Calculated properties

- Cs$_{2}$SiCl$_{2}$F$_{4}$ (I4/mmm, No. 139), +1% equibiaxial strain in (110), other strain components zero: vdW-DF-C09 hole mass (harmonic mean over directions) 1.880 m_e, energy relative to the unstrained cell 0.593 meV/atom, mean in-plane stress, positive in tension 0.434 GPa
- Cs$_{6}$OI$_{4}$ (R$\bar{3}$c, No. 167): DFT-LDA (remark: doubtful) hole mass (harmonic mean over directions) 8.890 m_e
- ordered GeZr$_{0.5}$Ti$_{0.5}$O$_{3}$ (Fm$\bar{3}$m, No. 225): DFT (PBE) (remark: doubtful) hole mass (harmonic mean over directions) 1.615 m_e
- SnMgGe$_{2}$N$_{4}$ (Cm, No. 8), -1.2% (001) biaxial strain: DFT (PBE) hole mass (harmonic mean over directions) 0.780 m_e
- BaPbZr$_{2}$O$_{6}$ (P4/mmm, No. 123), uniaxial strain ∥ [110]: +3%: DFT (PBE) (remark: doubtful) hole mass (harmonic mean over directions) 1.569 m_e
- cubic Cs$_{3}$Sb (Fm$\bar{3}$m, No. 225): mBJ hole mass (harmonic mean over directions) 0.976 m_e
- TaNbAs2O10 (Pm): DFT (PBE) (remark: doubtful) hole mass (harmonic mean over directions) 5.385 m_e
- GaAlO$_{3}$ (Cm, No. 8): DFT-LDA hole mass (harmonic mean over directions) 3.720 m_e
- ordered ZnSn$_{0.5}$Ge$_{0.5}$O$_{3}$ (C2/m, No. 12): DFT (PBE) (remark: doubtful) hole mass (harmonic mean over directions) 1.471 m_e
- ordered W$_{0.75}$Mo$_{0.25}$Se$_{2}$ (Pmm2, No. 25), uniaxially strained by +3% along [010], zero transverse strain: GFN1-xTB (tight binding) (remark: doubtful) hole mass (harmonic mean over directions) 1.194 m_e
- SrPbZrTiO$_{6}$ (I$\bar{4}$, No. 82): DFT (PBEsol) (remark: doubtful) hole mass (harmonic mean over directions) 1.143 m_e
- gamma-TaNO, uniaxial strain ∥ [001]: +1.6%: DFT (PBEsol) (remark: doubtful) hole mass (harmonic mean over directions) 1.077 m_e
- ordered Cd$_{0.5}$Hg$_{0.5}$S (Cm, No. 8): AM05 hole mass (harmonic mean over directions) 0.190 m_e
- γ-Ge$_{3}$N$_{4}$: DFT (PBEsol) (remark: doubtful) hole mass (harmonic mean over directions) 0.935 m_e
- SnSi$_{5}$C$_{6}$ (P3m1, No. 156), external pressure of 1.5 GPa: GFN1-xTB (tight binding) hole mass (harmonic mean over directions) 1.220 m_e
- SrMg$_{2}$P$_{2}$ (P$\bar{3}$m1, No. 164): SCAN hole mass (harmonic mean over directions) 0.382 m_e
- cubic Rb$_{2}$AgSbCl$_{6}$, +2.4% (111) biaxial strain: DFT (PBEsol) hole mass (harmonic mean over directions) 0.361 m_e, energy relative to the unstrained cell 2.823 meV/atom, mean in-plane stress, positive in tension 0.748 GPa
- SnWO5 (Cc), -3% uniaxial strain along [010], other dimensions held: DFT (PBEsol) (remark: doubtful) hole mass (harmonic mean over directions) 7.070 m_e
- HfSiO$_{4}$ (F$\bar{4}$3m, No. 216): DFT-LDA (remark: doubtful) hole mass (harmonic mean over directions) 1.924 m_e
- CdZn$_{2}$Se$_{3}$ (P3m1, No. 156), uniaxial strain ∥ [11$\bar{2}$0]: +1%: GLLB-SC hole mass (harmonic mean over directions) 0.351 m_e
- ordered Mg$_{0.5}$Cd$_{0.5}$Ga$_{2}$O$_{4}$ (F$\bar{4}$3m, No. 216): WC (remark: doubtful) hole mass (harmonic mean over directions) 3.468 m_e
- Zr3Ge3N8 (C2): r2SCAN meta-GGA hole mass (harmonic mean over directions) 1.050 m_e
- alarsite (AlAsO$_{4}$): r2SCAN meta-GGA (remark: doubtful) hole mass (harmonic mean over directions) 3.999 m_e
- KBaTiBiO$_{6}$ (F$\bar{4}$3m, No. 216), external pressure of 12 GPa: PBEsol+D3(BJ)-ATM (remark: doubtful) hole mass (harmonic mean over directions) 1.145 m_e
- Cd$_{3}$S$_{2}$Se (Cm, No. 8), -2.25% (100) biaxial strain: DFT (PBEsol) hole mass (harmonic mean over directions) 0.261 m_e, energy relative to the unstrained cell 5.996 meV/atom, mean in-plane stress, positive in tension -1.523 GPa
- HfCl$_{4}$ (P2/c, No. 13): DFT (PBE) (remark: doubtful) hole mass (harmonic mean over directions) 1.883 m_e
- ordered In$_{0.25}$Ga$_{0.25}$Al$_{0.5}$P (Cm, No. 8), -1.5% (001) biaxial strain: DFT-LDA hole mass (harmonic mean over directions) 0.268 m_e
- Ca$_{2}$BiTaO$_{6}$ (I4/m, No. 87): DFT (PBE) hole mass (harmonic mean over directions) 0.488 m_e
- Ag3I2Br (P-6m2): DFT (PBEsol) hole mass (harmonic mean over directions) 0.687 m_e
- Sr2BiNbO6 (Pmm2): DFT (PBEsol) (remark: doubtful) hole mass (harmonic mean over directions) 1.142 m_e
- In$_{2}$GaYN$_{4}$ (Pm, No. 6), external pressure of 1.5 GPa: r2SCAN meta-GGA hole mass (harmonic mean over directions) 1.884 m_e
- TlAsI$_{4}$ (Cmmm, No. 65): DFT (PBE) hole mass (harmonic mean over directions) 0.269 m_e